formula  case  theory  remark  distance from the molecule-derived Br to the attacked Si site [Å]
FSG (SiOF) with 7 at.% F (modeled as Si₃₆F₈O₆₈)  reaction Si-F + HBr → Si-Br + HF of one molecule with one Si-F bond, at one 1.59 Å bond picked for a low transition state, with the attacked Si bonded to 1 F and 3 O, and the leaving F to 1 Si, in the product  r2SCAN+rVV10  the glass is a bond-switching model  2.19
hydrogenated amorphous silicon carbonitride (SiCN:H) with 39% H (modelled as Si36N22C28H54)  reaction Si-H + HBr → Si-Br + H2 of one molecule with one Si-H bond, at one 1.5 Å bond picked for a low transition state, with the attacked Si bonded to 1 H, 2 N and 1 C, and the leaving H to 1 Si, in the product  r2SCAN+rVV10  the glass is a bond-switching model  2.32
organosilicate glass (SiCOH) with two methyl groups to three Si (modelled as Si27C18O45H54)  reaction Si-CH3 + HBr → Si-Br + CH4 of one molecule with one Si-CH3 bond, at one 1.83 Å bond picked for a low transition state, with the attacked Si bonded to 3 O and 1 C, and the leaving C to 3 H and 1 Si at angles of 110°, 110° and 113° to the bond, in the product  r2SCAN+rVV10  the glass is a bond-switching model  2.20